Calculated properties

OH-terminated α-cristobalite SiO2(101) bearing 4.9 single Si–OH groups per square nanometer, V atom (bonded to O and 3 Cl, and to O of the surface) of intact adsorbed VOCl3, areal coverage of 0.61 per square nanometer / HSE06 ΔSCF on r²SCAN+rVV10 geometries (remark: its lab check passed, but had no case like this; its calibration, in a metal, may not carry over; less sure, as electrons probably drifted into a level that the hole pulls down; less sure for a transition metal in a compound) / V 2p3/2 XPS peak position on a binding-energy scale zeroed at the adsorbate-free surface's vacuum level and calibrated with one measured line: 523.69 eV